TiO₂:Zn,Ta (α-PbO₂ type, 4 Zn_Ti + 8 Ta_Ti per 12 f.u.) (stress-free, lowest-energy arrangement identified) was studied in DFT (LDA) (remark: the same calculation in r2SCAN+rVV10 missed its lab check; these methods wrongly put other TiO2 phases below rutile; the α-PbO2-type cell's phonons weren't tested), where its energy relative to the rutile phase equals 19.1 meV per formula unit. α-PbO2-type TiO2 with 1 In for Ti and 1 Ta for Ti in 16 formula units (lowest arrangement found, stress-free) was studied in HSE06 on r²SCAN+rVV10 geometries (remark: the same calculation in r2SCAN+rVV10 missed its lab check; the rutile cell can't hold a distortion that may lower it; these methods wrongly put other TiO2 phases below rutile; the α-PbO2-type cell's phonons weren't tested), where its energy relative to the rutile phase equals -18.1 meV per formula unit. Within DFT (LDA), (Pb, H) co-doped anatase TiO₂ (1 Pb_Ti + 2 H_i in 16 f.u.) (stress-free, lowest-energy arrangement identified) (remark: the same calculation in r2SCAN+rVV10 missed its lab check; the rutile cell can't hold a distortion that may lower it; these methods wrongly put other TiO2 phases below rutile) is found to have an energy relative to the rutile phase of -37.1 meV per formula unit. Within DFT-PBEsol, (Gd, H) co-doped anatase TiO₂ (1 Gd_Ti + 1 H_i in 16 f.u.) (stress-free, lowest-energy arrangement identified) (remark: the same calculation in r2SCAN+rVV10 missed its lab check; the rutile cell can't hold a distortion that may lower it; these methods wrongly put other TiO2 phases below rutile) is found to have an energy relative to the rutile phase of -50.4 meV per formula unit.